Computed values

formula & symmetry & method & result \\
\hline
OsKONBr$_5$ & P$\bar{1}$ & r²SCAN+rVV10 & mean Bader effective charge Q$_B$ of K 0.86 e; mean Bader effective charge Q$_B$ of Os 1.38 e; mean Bader effective charge Q$_B$ of O -0.34 e; mean Bader effective charge Q$_B$ of N 0.16 e; mean Bader effective charge Q$_B$ of Br -0.41 e \\
Sr$_3$AsP$_2$ & P$\bar{6}$2m & r²SCAN+rVV10 & hole eff. mass (ab plane) 0.87 m0; m*$_h$,∥c 0.45 m0 \\
Co3RhSe8 & C2/m & r²SCAN+rVV10 & worst-axis ρ$_{0λ}$ 24.5 ×10⁻¹⁶ Ω m² \\
Zr3Ir2Zn & P4/mmm & r2SCAN & spectral reflectance R(λ) at 450 nm 44 %; spectral reflectance R(λ) at 550 nm 56 %; spectral reflectance R(λ) at 633 nm 60 %; spectral reflectance R(λ) at 650 nm 60 % \\
Ba2Pt6AsP & R-3m & r2SCAN & spectral reflectance R(λ) at 450 nm 46 %; spectral reflectance R(λ) at 550 nm 48 %; spectral reflectance R(λ) at 633 nm 50 %; spectral reflectance R(λ) at 650 nm 50 % \\
Sr$_2$MgZn$_2$Sn$_2$P$_4$O$_{16}$ & P1 & r2SCAN & zinc 3d occupation number per atom 10; normalized first moment of the occupied Zn 3d projected density of states about the VBM -5.88 eV; tin 5s occupation number per atom 1.7; normalized first moment of the occupied Sn 5s projected density of states about the VBM -4.76 eV; tin 5p occupation number per atom 1.2; normalized first moment of the occupied Sn 5p projected density of states about the VBM -4.17 eV \\
Sn$_5$Pt$_5$Zr$_4$Sc & R3m & r2SCAN & real part of the dielectric constant at a wavelength of 633 nm 25; Im(ε) at 633 nm 2.5 \\
Mn2(PO4)F & C2/c & r²SCAN+U & rigidity modulus 43.9 GPa; tensile modulus 116 GPa; transverse contraction ratio 0.33; mass per unit volume 3.87 g/cm^3; bulk modulus −V(∂P/∂V) 111 GPa; universal anisotropy index A^U 0.24 \\